Computed values

tetragonal ordered Ge$_{0.5}$Sn$_{0.5}$Hf$_2$C$_2$ in I-4, no. 82
functional: PBEsol
formation energy: 0.1 eV/atom

L12 ScGa$_3$
functional: HSE06
formation energy: -0.5 eV/atom

tetragonal Co1 Pd1 Ti2 in P4/mmm, no. 123
functional: optB88-vdW
formation energy: -0.5 eV/atom

trigonal In4 P1 in P-3m1, no. 164
functional: RPA@r2SCAN
remark: doubtful: it includes the strain energy of another functional's geometry
formation energy: 0.0 eV/atom

tetragonal Ru1 W2 in I4/mmm, no. 139
functional: r2SCAN
formation energy: 0.3 eV/atom

monoclinic As2 Ba1 Ge1 O8 in C2/m, no. 12
functional: PBEsol
formation energy: -1.7 eV/atom

hexagonal Ga2 La3 Ru1 Zn3 in P-62m, no. 189
functional: r2SCAN
formation energy: -0.4 eV/atom

FeSi-type chromium monogermanide
functional: r2SCAN
remark: doubtful
formation energy: 0.1 eV/atom